DFT results

With r²SCAN+rVV10, we obtain for Ba5In2Bi5 (C2/m) an E$_{form}$ of -0.88 eV/atom.
Calculations on YSb$_3$O$_9$ (No. 11) with r2SCAN yield an E$_{form}$ of -1.99 eV/atom.
With r²SCAN+rVV10, we obtain for KLa$_2$Cl$_7$ (No. 65) an E$_{form}$ of -2.65 eV/atom.
With r²SCAN+rVV10, we obtain for a random solid solution of Mo(S$_{1-x}$Se$_x$)$_2$ (x = 0.257) (No. 160) an E$_{form}$ of -0.93 eV/atom.
Calculations on TaRuTe4 (Pmn21) with r²SCAN+rVV10 yield an E$_{form}$ of -0.39 eV/atom.
With r²SCAN+U, we obtain for a random solid solution of YTi$_x$Al$_{1-x}$O$_3$ (x = 0.125) (No. 62) an E$_{form}$ of -3.70 eV/atom.
With r²SCAN+rVV10, we obtain for Bi$_4$InS$_7$ (No. 8) an E$_{form}$ of -0.43 eV/atom.
Calculations on In$_4$Te$_3$Se (No. 13) with r²SCAN+rVV10 yield an E$_{form}$ of -0.42 eV/atom.
Calculations on CsPbBiS3 (P21/m) with r²SCAN+rVV10 yield an E$_{form}$ of -0.85 eV/atom.
Calculations on a random solid solution of La$_x$Y$_{1-x}$Ir$_3$B$_2$ (x = 0.267) (No. 191) with r2SCAN yield an E$_{form}$ of -0.74 eV/atom.
Calculations on a random solid solution of ScPd$_2$Sn$_{0.5}$Al$_{0.5}$ (No. 225) with r2SCAN yield an E$_{form}$ of -0.93 eV/atom.
With r2SCAN, we obtain for a random solid solution of Sr$_x$La$_{1-x}$Al$_4$ (x = 0.5) (No. 139) an E$_{form}$ of -0.32 eV/atom.
Calculations on a random solid solution of Bi$_2$Ge$_{0.5}$Mn$_{0.5}$Te$_4$ (No. 166) with r²SCAN+rVV10 yield an E$_{form}$ of -0.27 eV/atom.
Calculations on a random solid solution of Ni$_x$Co$_{1-x}$Ta$_2$O$_6$ (x = 0.75) (No. 136) with r²SCAN+U yield an E$_{form}$ of -2.80 eV/atom.
With r2SCAN, we obtain for SrAl4O7 (C2/c) an E$_{form}$ of -3.32 eV/atom.
With r2SCAN, we obtain for perovskite YGaO3 (Pnma) an E$_{form}$ of -3.00 eV/atom.
With r2SCAN, we obtain for BaBiBS$_4$ (No. 12) an E$_{form}$ of -1.11 eV/atom.
With r2SCAN, we obtain for AgCuHgGeS$_4$ (No. 82) an E$_{form}$ of -0.33 eV/atom.
With r2SCAN, we obtain for B1 MgS an E$_{form}$ of -1.68 eV/atom. Experiment gives it a formation enthalpy of -346 kJ/mol (298.15 K).
With r²SCAN+rVV10, we obtain for a random solid solution of CdS$_{1-x}$Te$_x$ (x = 0.5) (No. 186) an E$_{form}$ of -0.62 eV/atom.
Calculations on a random solid solution of Bi$_2$O$_{2.25}$S$_{0.75}$ (No. 14) with r2SCAN (remark: The cell didn't keep the structure that is given, since its atoms moved up to 1.2 Å from their sites, so its values are those of a distorted form) yield an E$_{form}$ of -1.00 eV/atom.
With r²SCAN+rVV10, we obtain for BaHgSe$_2$ (No. 26) an E$_{form}$ of -1.36 eV/atom.
With r²SCAN+rVV10, we obtain for PtS$_2$Cl$_2$ (No. 12) an E$_{form}$ of -0.52 eV/atom.
Calculations on a random solid solution of Be$_x$V$_{1-x}$Se (x = 0.933) (No. 216) with r2SCAN yield an E$_{form}$ of -0.89 eV/atom.
With r²SCAN+rVV10, we obtain for a random solid solution of Ge$_x$Fe$_{1-x}$Se$_2$ (x = 0.875) (No. 122) an E$_{form}$ of -0.26 eV/atom.
With r2SCAN, we obtain for Be$_2$GeSiAs$_4$ (No. 82) an E$_{form}$ of -0.27 eV/atom.
Calculations on a random solid solution of (Y$_x$Ca$_{1-x}$)$_2$Ru$_2$O$_7$ (x = 0.125) (No. 227) with r2SCAN yield an E$_{form}$ of -2.05 eV/atom.
Calculations on AlZr$_4$N$_3$ (No. 194) with r2SCAN yield an E$_{form}$ of -1.58 eV/atom.
Calculations on I-Cu$_2$WS$_4$ (No. 121) with r²SCAN+rVV10 yield an E$_{form}$ of -0.52 eV/atom.
With r²SCAN+rVV10, we obtain for Bi2GeTe4 (R-3m) an E$_{form}$ of -0.20 eV/atom. In the lab, it shows a formation enthalpy of -114 kJ/mol.
Calculations on a random solid solution of Ti$_x$Hf$_{1-x}$CuSn (x = 0.5) (No. 186) with r2SCAN yield an E$_{form}$ of -0.26 eV/atom.
With r²SCAN+U, we obtain for cubic SrVO$_3$ (No. 221) an E$_{form}$ of -2.94 eV/atom.